Computed values

monoclinic HfO2 of space group P21/c doped with Y (12.5% of cation sites) and Ti (6.25% of cation sites), compensated by vacancies on 3.12% of O sites, stress-free, one quasi-random Hf26Y4Ti2O62 cell / r2SCAN+rVV10 / mean Bader charge on Y atoms: 2.24 e / mean Bader charge on Hf atoms: 2.71 e / mean Bader charge on Ti atoms: 2.32 e / mean Bader charge on O atoms: -1.36 e